Calculated properties

LaTlInBiSe4 (P2/m) by PBEsol0 (remark: doubtful: it includes the strain energy of another functional's geometry) → energy of mixing ΔE_mix (reference states: LaIn2BiSe4 and LaTl2BiSe4, both in space group P2/m) 5.563 meV per atom